Simulation summary

[r²SCAN] SnHgS₂(112̄0) surface (No. 164), t_film = 3.6 Å: electron affinity (EA) = 3.7 eV
[vdW-DF] Cd₆Se₅Te(101̄0) surface (No. 157), t_film = 19.6 Å: electron affinity (EA) = 4.4 eV